| compound | theory | remark | result | lab value |
|---|---|---|---|---|
| Pm-3m FeRh(110) on R-3m B6As(10-11) | r²SCAN+rVV10 with HSE06 band edges | this method failed a lab check: a barrier's change between two metals on one substrate | electron barrier 1.52 eV; hole barrier 1.87 eV | - |
| W deposited on InAlAs₂(110) | r²SCAN with HSE06 band edges | this method failed a lab check: a barrier's change between two contacts on one III–V crystal; this method failed a lab check: a barrier's change between two nitrides or other such compounds on Si or Ge | electron barrier 0.396 eV; hole barrier 0.964 eV | - |
| SrRuO₃(010) [Pnma] deposited on SrZnF₄(001) [I4₁/a] | r²SCAN+rVV10 with HSE06 band edges | this method failed a lab check: a barrier's change between two metals on one substrate | electron barrier 2.44 eV; hole barrier 5.22 eV | - |
| MoSi₂(101) [I4/mmm] deposited on V₂O₅(001) [P2₁/m] | r²SCAN+rVV10 with HSE06 band edges | this method failed a lab check: a barrier's change between two metals on one substrate | electron barrier 0.303 eV; hole barrier 2.53 eV | - |
| interface between Au(001) and baddeleyite-structured HfO₂(111) | r²SCAN+rVV10 with HSE06 band edges | - | electron barrier 2.30 eV | Au on HfO2: Schottky barrier for electrons = 3.7 eV (film, internal photoemission) |
| NbN(101̄0) [P6̄m2] deposited on MgO(100) [Fm3̄m] | r²SCAN+rVV10 with HSE06 band edges | this method failed a lab check: a barrier's change between two metals on one substrate | electron barrier 4.01 eV; hole barrier 2.68 eV | - |
| MoO₂(100) [P2₁/c] deposited on Mg₂Si(110) [Fm3̄m] | r²SCAN+rVV10 with HSE06 band edges | this method failed a lab check: a barrier's change between two metals on one substrate | electron barrier 0.0852 eV; hole barrier 0.452 eV | - |
| CoSn(101̄0) [P6/mmm] deposited on Ge₂As₂Te₅(0001) [P3̄m1] | r²SCAN+rVV10 with HSE06 band edges | this method failed a lab check: a barrier's change between two metals on one substrate | electron barrier 0.0388 eV; hole barrier 0.413 eV | - |
| Pt(110) [Fm3̄m] deposited on BeS(110) [F4̄3m] | r²SCAN+rVV10 with HSE06 band edges | this method failed a lab check: a barrier's change between two metals on one substrate | electron barrier 2.12 eV; hole barrier 1.96 eV | - |
| 1L ZrSe₃/Ti₃C₂Cl₂ | r²SCAN+rVV10 with HSE06 band edges | this method failed a lab check: a barrier's change between two contacts, against spectra | electron barrier 0.358 eV; hole barrier 0.866 eV | - |
| TiN(100) [Fm3̄m] deposited on HfS₃(001) [P2₁/m] | r²SCAN+rVV10 with HSE06 band edges | this method failed a lab check: a barrier's change between two metals on one substrate | electron barrier 0.660 eV; hole barrier 1.28 eV | - |
| ZrTe(101̄1) [P6̄m2] deposited on SiC(110) [F4̄3m] | r²SCAN+rVV10 with HSE06 band edges | this method failed a lab check: a barrier's change between two metals on one substrate | electron barrier 0.694 eV; hole barrier 1.53 eV | - |
| TaSe₃(001) [P2₁/m] deposited on Lu₂O₃(100) [Ia3̄] | r²SCAN+rVV10 with HSE06 band edges | this method failed a lab check: a barrier's change between two metals on one substrate | electron barrier 2.31 eV; hole barrier 3.40 eV | - |
| Ho deposited on GaP(001) | r²SCAN with HSE06 band edges | this method failed a lab check: a barrier's change between two contacts on one III–V crystal; this method failed a lab check: a barrier's change between two nitrides or other such compounds on Si or Ge; 4f levels left out | electron barrier 0.899 eV; hole barrier 1.34 eV | - |
| IrO₂(100) [P4₂/mnm] deposited on SiC₂N₄(110) [Pn3̄m] | r²SCAN+rVV10 with HSE06 band edges | this method failed a lab check: a barrier's change between two metals on one substrate | electron barrier 3.35 eV; hole barrier 2.22 eV | - |
| 1L HfS₂/Ta(100) | r²SCAN+rVV10 with HSE06 band edges | the sheet didn't stay whole; this method failed a lab check: a barrier's change between two contacts, against spectra | electron barrier 0.468 eV; hole barrier 1.59 eV | - |